Simulation summary

r²SCAN run on amorphous In-Ga-Zn oxide (In:Ga:Zn = 3:1:1), O atom (bonded to 4 In; 3.57 Å from the defect) at an O vacancy with one H 2.2 Å away (charge -1; as H on metal; the missing O was bonded to 4 In; the metals nearest to the vacant site are In at 1.8 Å, In at 2.0 Å, In at 2.4 Å, In at 2.6 Å and In at 3.7 Å) (remark: not checked against measurements; a learned potential made the glass; it may ionize in a larger cell; metals trap two of the electrons, and in HSE06 such forms are almost never as stable as charge +1; without the cell's charged background, about 0.2 eV higher per unit of positive charge; with the core hole its sign may differ) finished: initial-state chemical shift of the O 1s binding energy from its mean in the defect-free film = 0.28 eV, initial-state O 1s core-level shift (CLS) from the same atom's binding energy in the pristine structure = -0.14 eV
optB88-vdW//rev-vdW-DF2 run on reaction MoCp(CO)2(NO)* + O* → MoCp(CO)(NO)* + CO2* on Mo(110) precovered with 4.6 O per nm², 1.75 nm² cell (remark: the same calculation in rev-vdW-DF2 missed its lab check on clean surfaces' barriers; the barrier may be too high, as the path starts above the reactants' lowest state; the clean surface's cell may differ in width; the clean surface's value is doubtful) finished: coverage-induced shift of the transition-state energy from its clean-surface value, both relative to the gas phase = 1.17 eV
optB88-vdW on rev-vdW-DF2 geometries run on hydroxylated rutile SnO2(110), with 4.7 terminal OH and 4.7 bridging OH per nm², ordered monolayer of the aminosilane C10H17NSi (O-H* + R-SiMe2(NMe2) → O-SiMe2R* + HNMe2, R = phenyl), 3.11 molecules per nm², 2 per cell (remark: this kind of calculation missed its lab check; sensitive to the slab's thickness; such changes were mostly too negative) finished: Φ_coated − Φ_uncoated (step in E_vac at zero band bending) = -0.35 eV
binary-encounter-Bethe (BEB) theory on G0W0 levels//ωB97X-D3(BJ) run on gaseous BHF, name: fluorohydridoboron (remark: this method missed its lab check) finished: peak total electron-impact ionisation cross-section = 3.38 Å²
r²SCAN run on beta-Ga2O3, aluminum–oxygen defect pair (Al_Ga–O_i), charge 0, at a 6-fold site of Ga and a 3-fold site of O, C1 symmetry finished: bond length r(O–O) in the defect center (80-site supercell, one k point) = 1.456 Å, ⟨d(Al–O)⟩ (defect Al, 4 neighbors, 80-site cell, 1 k-point) = 1.876 Å, net μ_spin = 0 Bohr magnetons
harmonic transition-state theory on RPBE//rev-vdW-DF2 run on RuOF4(ads) → RuF4(ads) + O(ads) on Ru(0001) at a Si precoverage of 11.8 nm⁻², 1.02 nm² cell (remark: the layer has a lower arrangement that the search missed; the surface itself rearranges; no saddle was found on the path; may be too fast, as any rise to the separated fragments isn't counted; further bonds break past the saddle) finished: log10 of the reactive sticking coefficient at 300 °C = 0.0
BEEF-vdW on rev-vdW-DF2 geometries run on bare Ir(111), ordered monolayer of the amine C18H39N (R-NH2 → RNH2*, R = octadecyl), 3.93 molecules per nm², 1 per cell (remark: not checked against measurements; a thicker slab probably binds a little more strongly) finished: monolayer formation energy per molecule from the uncoated substrate and the vapor (negative values favorable) = -1.93 eV
r²SCAN+rVV10 run on clean buckled-dimer Ge(100)-p(2×2), reaction SiH2(NEt2)2 → SiH2(NEt2)* + NEt2* (dissociative adsorption), 1.28 nm² cell finished: interatomic distance of the newly created Si-Ge bond in the reaction product = 2.41 Å, interatomic distance of the newly created N-Ge bond in the reaction product = 1.88 Å
GGA-PBEsol run on amorphous InGaZnO4 surface model (OH coverage = 6.9 nm⁻²), band of the bend of OH bonded to Ga and In (the 4th highest in wavenumber of 4 such; one mode per cell) at the reacting site before the step O-H* + WF6 → O-WF5* + HF, 1.2 nm² cell (remark: not checked against measurements; one small patch, and a learned potential made the glass; less sure, as it couples to atoms that were held; rough, from few k-points) finished: total in-plane IR intensity per cell (both components added) = 52 km/mol
r²SCAN run on amorphous Ga-Zn oxide (Ga:Zn = 1:2), O atom (bonded to 1 Ga and 2 Zn; 2.84 Å from the defect) at an O vacancy (charge +2; the missing O was bonded to 4 Zn; nearest metals Zn at 2.2 Å, Zn at 2.6 Å, Zn at 2.8 Å, Ga at 3.1 Å and Zn at 3.3 Å) (remark: such values missed their lab check; a learned potential made the glass; includes a lasting rearrangement of the glass) finished: ¹⁷O NMR quadrupolar coupling parameter C_Q = 5.18 MHz, quadrupolar asymmetry = 0.51
ωB97M-V/SMD//B3LYP-D4 with no outer waters run on stepwise complex formation equilibrium [RhCl3(H2O)3] + Cl⁻ ⇌ [RhCl4(H2O)2]⁻ + H2O in aqueous medium (remark: this method missed its lab check; the method's mean absolute error on like measurements is 9.3 log units) finished: binding constant expressed as log10 K at 25 °C = 7.7, ΔG°_rxn(25 °C) = -43.7 kJ mol⁻¹
r²SCAN run on Zr-doped wurtzite AlN with Zr on 6.25% of cation sites and charge-compensating vacancies on 2.08% of cation sites, (0001) film at -1% biaxial strain, one quasi-random Al44Zr3N48 cell, uniform polarization reversal through the layered hexagonal structure (remark: not checked against measurements) finished: activation barrier for ferroelectric switching = 404.4 meV per formula unit, energy difference between the reversed and initial states at fixed dopant positions = 0.2 meV per formula unit, spontaneous polarization Ps (half the switched charge along c) = 130.9 μC/cm²